Computed values

r2SCAN run on In₅GaP₂Bi₄ (space group C2) finished: volume = 32.6 Å³ per atom